- CaZn (Pm-3m), (110) surface, 10.2 Å film: rev-vdW-DF2 (remark: doubtful: it includes the strain energy of another functional's geometry) surface energy σ 0.79 J/m²
- Ga₅PAs₂Sb₂ (Cm), (010)-oriented surface, 6.1 Å slab: r2SCAN calculated band gap E_g 0.44 eV
- KRbAg₂O₄ (Amm2): AM05 mean atomic volume 20.7 Å^3/atom
- Ni₂CuAl₅ (R3m): OFR2 N(E) within ~0.2 eV of E_F 0.419 states/eV per atom
- LaPdGa₅ (P4/mmm), Sr_{La}, substitution level 1/4: MACE-MPA-0 (machine-learned potential) ΔE_sub 1.19 eV
- Ti₂NbSn (Fm3̄m), Ti_{Sn}⁰, vs. pure elements, 32 atoms/cell: HSE06 (remark: doubtful: it includes the strain energy of another functional's geometry) formation energy 1.57 eV
- ZrSnS₃Se (Imm2), S_{Se}⁰, vs. pure elements, 24 atoms/cell: PBEsol formation energy -0.32 eV
- HfRuSi (Pnma), (100)-oriented surface, 12.7 Å slab: HSE06 work function φ 4.73 eV
- Co₄Cu, slab model of the (110) surface, slab thickness ca. 12 Å, Miller indices {210} in the underlying cubic lattice, Pt substitution at the outermost Co positions: LDA magnetization M 1.14 μB/atom
- HfTaW₂Si₂ (Fmm2), (110)-oriented surface, 8.7 Å slab: PET-OMAD-S (machine-learned potential) surface energy σ 2.57 J/m²
- niobium disulfide, nanosheet: LDA N(E) within ~0.4 eV of E_F 0.528 states/eV per atom
- Y₃Cu₂ (Cmmm): MS0 N(E) within ~0.2 eV of E_F 0.893 states/eV per atom